Calculated properties

1. lithium barium manganese nitride (Li3BaMnN3) (R-3): r2SCAN meta-GGA modulus of rigidity 50 GPa, E 124 GPa